Computed values

Nb4Ti3Mo2 (P-3m1, #164) | DFT (PBEsol) | volume 16.5 Å³ per atom